Simulation summary

* GaSb [F-43m, cubic], gallium vacancy in the core of the 30° Ga-core Shockley partial, Burgers vector 1/6⟨112⟩, line along ⟨110⟩, glide plane (111), core structure: glide set, with its core atoms paired along the line, one defect per 17.3 Å of line: HSE06 on r2SCAN geometries (remark: not checked against measurements; an electronic state is unsure) stable q (core site, EF − EV = Eg/2) -1 e, equilibrium charge state q in the bulk for EF = E_VBM + Eg/2 -3 e, (0/-1) transition level above the bulk valence band maximum for the defect in bulk material 0.11 eV, (-1/-2) transition level above the bulk valence band maximum for the defect in bulk material 0.21 eV, (-2/-3) transition level above the bulk valence band maximum for the defect in bulk material 0.38 eV